MACE-MPA-0 (machine-learned potential) gives ordered NiWSi1.5Ge0.5 (#99) an E_form of -0.06 eV per atom.

HSE gives Cs6TeSO8F2 (#216) (+3% biaxial strain in (111), no Poisson relaxation) a computed VBM–CBM gap of 4.02 eV.

Measurements on Mg2Pb (Fm-3m) find a formation enthalpy of -0.183 eV/atom. r²SCAN+D3(BJ) predicts that antifluorite magnesium plumbide (remark: doubtful: it includes the strain energy of another functional's geometry) has an E_form of -0.19 eV per atom.

r²SCAN gives Cs2Na2HgSb2 (#166) an effective mass of electrons of 0.29 m₀.